Task: estimate the DFT (r2SCAN) result for tetragonal LiInSn4 [No. 123].
Answer: width of the hyperbolic range of photon energy 0.00 eV, chroma C* 0.00, lightness L* 91, redness a* 0.00, yellowness b* 0.00 and least plasma energy over polarisations 3.78 eV